DFT results

RPBE run on Al₂B₄P₃N₃ (space group No. 5) (remark: doubtful: it includes the strain energy of another functional's geometry) finished: mixing energy relative to AlB₂N₃ and AlB₂P₃ in the I-4m2 structure = 420.7 meV/atom